{"compound": "Cs4Ag2TaNbSe8", "space_group": "F222", "method": "PBEsol", "formation energy per atom [eV per atom]": -0.9}
{"compound": "ScAlSe2O6F2", "space_group": "Pm", "method": "r²SCAN+D3(BJ)-ATM", "remark": "doubtful: it includes the strain energy of another functional's geometry", "formation energy per atom [eV per atom]": -2.2}